Calculations on an interstitial H2 molecule in amorphous InGaZnO4 (cooled at 3 K/ps) (mean over sites beside voids) with HISS + transition-state theory with r²SCAN prefactors (remark: a learned potential made the glass; not checked against measurements) yield a log10 of the lowest-barrier hop's rate per second (charge 0, from H2 to one H on metal and a hydroxyl, at 100 °C) of 3.8, a log10 of the lowest-barrier hop's rate per second (charge 0, from H2 to one H on metal and a hydroxyl, at 250 °C) of 6.2 and a log10 of the lowest-barrier hop's rate per second (charge 0, from H2 to one H on metal and a hydroxyl, at 400 °C) of 7.5.